Simulation summary

Q: What does optB88-vdW give for Pd2Rb3CsTe4 (space group C2, monoclinic) (remark: doubtful: it includes the strain energy of another functional's geometry)?
A: The mixing energy relative to Cs2PdTe2 and Rb2PdTe2 in the Immm structure is 3.564 meV per atom.